Crystal & Space group & System & Functional & Eg (RPBE) [eV] \\
\hline
Fe2Co3Ge & P-3m1 & compare: mixture & RPBE & 0.00 \\